First-principles data

According to PBEsol, alpha-Sn (Fd-3m) has a DOS near E_F (about ±0.4 eV) of 0.090 states/eV per atom and a maximum zone-centre vibrational frequency of the computational cell of 182.4 cm^-1. According to r2SCAN, Nb₃Ta₄ (P6/mmm) has a DOS near E_F (about ±0.4 eV) of 0.898 states/eV per atom.